Within HSE06 with r2SCAN's spin-orbit shift, monolayer antimony telluride stacked on monolayer germanium monohydride is found to have a computed lower sheet's gap of 1.95 eV and a computed upper sheet's gap of 0.718 eV.